Relaxed structures from a DFT study of the aqueous cleavage of the Si-Si bond of Si(SiH3)2(OH)-SiH3 (a cluster model of silicon) by OH⁻; 4 further explicit waters

They can include metastable forms and fragments. Learned potentials proposed many of the starting structures.

The reactants' complex (19 H, 6 O and 4 Si atoms, charge -1, singlet), relaxed in B3LYP-D4 in a continuum of water:
29
pbc="F F F"
O -0.024 0.142 0.002
Si 0.438 -1.403 0.179
Si -1.363 -2.833 0.711
Si 2.033 -1.683 1.897
Si 1.423 -2.279 -1.78
O -2.531 0.836 0.397
O -0.357 4.241 0.624
O 1.156 2.02 1.414
O 0.13 1.411 -2.3
O -1.971 2.971 -1.316
H 0.197 3.483 0.918
H -2.021 -2.446 1.991
H -0.894 -4.241 0.859
H -2.414 -2.822 -0.347
H 3.275 -0.901 1.636
H 1.508 -1.248 3.222
H 2.427 -3.116 2.022
H 2.655 -1.532 -2.163
H 1.807 -3.708 -1.593
H 0.492 -2.214 -2.942
H -0.165 0.8 -2.992
H -0.937 3.856 -0.072
H -2.621 1.085 1.329
H 0.732 1.288 0.868
H 2.062 2.088 1.078
H -1.572 0.546 0.296
H 0.091 0.878 -1.447
H -2.307 2.282 -0.697
H -1.249 2.499 -1.792

The products' complex (19 H, 6 O and 4 Si atoms, charge -1, singlet), relaxed in B3LYP-D4 in a continuum of water:
29
pbc="F F F"
O 1.516 0.198 0.886
Si 0.756 0.515 -0.567
Si 0.625 2.874 -0.634
Si 2.176 -0.253 -2.303
Si -0.875 0.413 3.344
O -0.688 -0.182 -0.71
O -0.945 -2.605 0.285
O -2.865 1.249 -0.241
O -1.479 -1.094 -3.088
O 1.511 -2.482 1.457
H 1.595 -0.759 1.127
H -0.137 3.441 0.515
H -0.052 3.33 -1.881
H 1.976 3.506 -0.62
H 3.572 0.258 -2.171
H 1.693 0.168 -3.651
H 2.262 -1.744 -2.322
H -1.831 0.547 4.475
H -1.094 -0.895 2.687
H 0.506 0.492 3.878
H -1.615 -2.555 0.983
H -1.173 -0.728 -2.209
H -0.888 -1.671 -0.09
H -2.703 1.713 0.593
H -2.034 0.708 -0.393
H -1.114 1.515 2.384
H -1.453 -0.336 -3.689
H 0.621 -2.642 1.048
H 2.135 -2.978 0.906

An intermediate (19 H, 6 O and 4 Si atoms, charge -1, singlet), relaxed in B3LYP-D4 in a continuum of water:
29
pbc="F F F"
O -0.629 0.608 -0.91
Si -0.285 -0.71 0.129
Si -1.396 -2.069 -1.653
Si 1.635 -2.068 -0.081
Si -1.843 -1.515 1.702
O 0.512 0.488 1.281
O 1.531 1.017 -2.615
O -0.996 2.467 2.315
O 2.341 2.056 -0.068
O -0.196 3.381 -0.217
H -0.496 1.516 -0.561
H -1.43 -3.561 -1.474
H -2.841 -1.718 -1.883
H -0.788 -1.901 -3.02
H 2.718 -1.875 0.933
H 1.255 -3.51 -0.029
H 2.283 -1.862 -1.412
H -2.067 -2.98 1.524
H -3.171 -0.863 1.49
H -1.513 -1.305 3.145
H 0.909 0.037 2.041
H 0.701 0.792 -2.133
H 1.935 0.161 -2.822
H -0.475 1.684 1.988
H -1.92 2.175 2.305
H 2.235 1.711 -0.98
H 1.769 1.457 0.473
H 0.753 3.143 -0.163
H -0.529 3.244 0.697

An intermediate (19 H, 6 O and 4 Si atoms, charge -1, singlet), relaxed in B3LYP-D4 in a continuum of water:
29
pbc="F F F"
O -0.97 0.945 0.37
Si -0.355 0.728 -1.153
Si -0.416 2.814 -2.229
Si -1.532 -0.978 -2.282
Si -2.323 -1.721 1.578
O 1.258 0.313 -1.117
O 2.986 1.827 0.415
O 1.209 -1.451 2.528
O 1.798 -2.063 -0.058
O 1.011 1.295 2.331
H -1.442 0.117 0.776
H -1.816 3.304 -2.337
H 0.373 3.821 -1.467
H 0.15 2.724 -3.602
H -1.093 -2.33 -1.846
H -1.251 -0.87 -3.743
H -3.003 -0.867 -2.097
H -1.42 -2.481 2.557
H -2.675 -2.911 0.696
H -3.573 -1.731 2.449
H 2.417 1.337 -0.226
H 1.589 -1.893 0.9
H 2.982 2.744 0.101
H 0.279 -1.735 2.602
H 1.163 -0.461 2.508
H 1.482 -0.598 -0.765
H 1.131 -2.703 -0.351
H 0.263 1.264 1.693
H 1.775 1.56 1.769
